Simulation summary

DyYV2O8 in I-4m2; PBEsol+U (remark: doubtful: it includes the strain energy of another functional's geometry); energy of mixing ΔE_mix (reference states: YVO4 and DyVO4, both in space group I41/amd) -0.123 meV atom⁻¹
GaAl2BAs4 in P3m1; DFT-r2SCAN; formation energy -0.28 eV atom⁻¹
Be4GeSn in R-3m; DFT-PBEsol; formation energy 0.39 eV atom⁻¹
Sr8SbAs3 in Amm2; MACE-MPA-0 (machine-learned potential); average volume per atom 34.5 Å3/atom
Sc3Co in P63/mmc; DFT-HSE06 (remark: doubtful: it relaxed to a cell whose proportions differ from the given one's by over 8%); calculated band gap E_g 0.00 eV
In2GaAlO6 in P-6m2; TASK; electron band mass 0.30 m₀
titanium monofluoride in R-3m, +2% biaxial strain parallel to (0001); r2SCAN+D3(BJ); lattice strain Δd/d_0 of the (0001) planes -1.605 %
RbLiO in P4/nmm; PET-OMat-S (machine-learned potential) (remark: without LO-TO splitting); maximum zone-center phonon frequency (no LO-TO splitting) 513 cm-1